r²SCAN predicts that EuGdH$_{6}$Na [P3] has an abs(C$_{Q}$) for Eu of 20.1 MHz, a highest Eu NQR frequency of 6.03 MHz, an EFG V$_{zz}$ (Gd) of -9.26 ×10²¹ V/m², a gadolinium electric field gradient (EFG) asymmetry parameter of 0.00, an abs(C$_{Q}$) for Gd of 284 MHz and a highest Gd NQR frequency of 142 MHz.
r²SCAN predicts that tetragonal Sc$_{5}$Ni$_{2}$Ru [I4/mcm] has an abs(C$_{Q}$) for Ru of 96.5 MHz and a highest Ru NQR frequency of 28.9 MHz.
r²SCAN predicts that F$_{7}$K$_{2}$Pb$_{2}$Rb [C2/m] has an abs(C$_{Q}$) for K of 5.05 MHz, a highest K NQR frequency of 2.63 MHz, an EFG V$_{zz}$ (Pb) of -12.2 ×10²¹ V/m² and a lead electric field gradient (EFG) asymmetry parameter of 0.13.
r²SCAN predicts that tetragonal Sc$_{2}$Mg$_{2}$Zn [I4/mmm] has an abs(C$_{Q}$) for Mg of 0.397 MHz, a highest Mg NQR frequency of 0.119 MHz, an EFG V$_{zz}$ (Zn) of 1.13 ×10²¹ V/m², a zinc electric field gradient (EFG) asymmetry parameter of 0.00, an abs(C$_{Q}$) for Zn of 3.32 MHz and a highest Zn NQR frequency of 0.997 MHz.
r²SCAN+rVV10 gives monoclinic Li$_{2}$B$_{2}$O$_{4}$(OH)$_{4}$ [P2$_{1}$/c] an abs(C$_{Q}$) for B of 0.440 MHz and a highest B NQR frequency of 0.226 MHz.
r²SCAN+rVV10 predicts that monoclinic AuGeBi [C2] has an abs(C$_{Q}$) for Bi of 132 MHz and a highest Bi NQR frequency of 21.8 MHz.
r²SCAN+rVV10 gives NH4InI4 [I41/a] an abs(C$_{Q}$) for H of 0.210 MHz, a highest H NQR frequency of 0.158 MHz, an EFG V$_{zz}$ (In) of 2.94 ×10²¹ V/m², an indium electric field gradient (EFG) asymmetry parameter of 0.00, an abs(C$_{Q}$) for In of 54.9 MHz and a highest In NQR frequency of 9.14 MHz.
r²SCAN predicts that LiZnGaF6 [P42nm] has an abs(C$_{Q}$) for Zn of 4.99 MHz, a highest Zn NQR frequency of 1.50 MHz, an EFG V$_{zz}$ (Ga) of -1.60 ×10²¹ V/m², a gallium electric field gradient (EFG) asymmetry parameter of 0.90, an abs(C$_{Q}$) for Ga of 6.62 MHz and a highest Ga NQR frequency of 3.73 MHz.
r²SCAN+rVV10 gives hexagonal GaBi$_{2}$ [P6/mmm] an abs(C$_{Q}$) for Bi of 86.6 MHz and a highest Bi NQR frequency of 14.4 MHz.
r²SCAN gives monoclinic ordered Ba$_{0.5}$Sr$_{0.25}$Ca$_{0.25}$O [P2/m] an abs(C$_{Q}$) for Ca of 1.30 MHz and a highest Ca NQR frequency of 0.279 MHz.
r²SCAN gives monoclinic KLa(NH$_{2}$)$_{4}$ [C2/c] an abs(C$_{Q}$) for La of 24.6 MHz and a highest La NQR frequency of 4.97 MHz.
r²SCAN+rVV10 gives BaBi2S4 [Cmcm] an abs(C$_{Q}$) for Bi of 134 MHz and a highest Bi NQR frequency of 22.3 MHz.